RPBE//rev-vdW-DF2 gives the dissociation of adsorbed Si2H6 into 2 adsorbed SiH3 on Mo(110) with 4.5 preadsorbed N(CH3)2 per nm² (A = 1.12 nm²) (remark: only an estimate, as no saddle converged) a transition-state energy relative to the gas-phase reactant of 2.12 eV.

RPBE//rev-vdW-DF2 gives SiCl(CH3)3* → Si(CH3)3* + Cl* on Ru(0001) a transition-state energy relative to the gas-phase reactant of 1.14 eV.